The (11-20) facet of ordered Ag₃In₀.₅Al₀.₅ [R-3] (11.5 Å slab) was studied in SOGGA (remark: doubtful: it includes the strain energy of another functional's geometry), where its surface energy γ equals 1.01 J/m2.
The (1 1 0) facet of As₂Mo [C2/m] (12.1 Å slab) was studied in r2SCAN meta-GGA, where its work function Φ equals 4.79 eV.
The (110) surface of CuPtSb [Cmce] (9.8 Å film) was studied in r2SCAN meta-GGA, where its density of states N(E) averaged over approximately EF ± 0.2 eV equals 0.416 states/eV per atom.
A neutral O vacancy (2-fold site) in K₂O₄U [I4/mmm] (35 atoms per supercell) was studied in DFT (PBEsol), where its mean outward NN displacement Δr around the defect equals 0.064 Å and its max. displacement of host atoms equals 0.176 Å.
A Bi dopant on a Hg site in CdHgSTe [I2₁2₁2₁] (1 out of 8) was studied in r2SCAN+SOC (remark: doubtful: it includes the strain energy of another functional's geometry), where its substitution energy equals 1.18 eV.
A sheet of CuO2 [R-3m] (1 layer) was studied in LDA+U, where its calculated band-gap energy equals 0.00 eV.
Within r2SCAN meta-GGA, HgS₂Zr [R-3m] is found to have a directional harmonic mean hole mass ⟨1/mh*⟩⁻¹ of 0.942 mₑ.
Within DFT (PBEsol), AgCu9 [Pmmm] is found to have a density of states N(E) averaged over approximately EF ± 0.2 eV of 0.291 states/eV per atom.